Calculated properties

* tetragonal K₂MgSnSe₄ (I4̄2m, #121): PBE density 3.79 g/cm³, ΔE vs. competing phases -2 meV/atom, cohesion energy 3.10 eV per atom
* Gd2Co3Ru3B4 (P6/mmm): r2SCAN density 9.65 g/cm³, ΔE vs. competing phases 84 meV/atom, cohesion energy 5.87 eV per atom, D(EF) 0.37 per eV per atom
* K2TiS3 (Cmc21): PBE density 2.25 g/cm³, cohesion energy 4.09 eV per atom
* monoclinic LiYbSi₂O₆ (C2/c, #15): r2SCAN density 4.68 g/cm³, ΔE vs. competing phases 24 meV/atom, cohesion energy 6.06 eV per atom
* Cs3SrTlPb3 (Cmc21): r2SCAN density 5.66 g/cm³, ΔE vs. competing phases 25 meV/atom, cohesion energy 2.21 eV per atom
* Rb3WTe4 (Cmcm): r²SCAN+rVV10 density 4.68 g/cm³, ΔE vs. competing phases 155 meV/atom, cohesion energy 3.27 eV per atom, D(EF) 0.51 per eV per atom
* MoReN (P3m1): r2SCAN density 14.10 g/cm³, cohesion energy 6.22 eV per atom, D(EF) 0.47 per eV per atom
* tetragonal Fe₂Ga (I4/mcm, #140): PBE density 7.66 g/cm³, ΔE vs. competing phases 253 meV/atom, cohesion energy 4.04 eV per atom, D(EF) 0.57 per eV per atom
* cubic VRu₂Be (Fm3̄m, #225): r2SCAN density 8.98 g/cm³, ΔE vs. competing phases 7 meV/atom, cohesion energy 5.67 eV per atom, D(EF) 0.77 per eV per atom
* Ta4C3O2 (R-3m): r²SCAN+rVV10 density 12.89 g/cm³, ΔE vs. competing phases 108 meV/atom, cohesion energy 8.28 eV per atom, D(EF) 0.31 per eV per atom
* NaCrTe (P4/nmm): r²SCAN+rVV10 density 4.66 g/cm³, ΔE vs. competing phases 139 meV/atom, cohesion energy 3.03 eV per atom
* rhombohedral Nb₂FeCo₃ (R3̄m, #166): LDA density 9.66 g/cm³, D(EF) 1.47 per eV per atom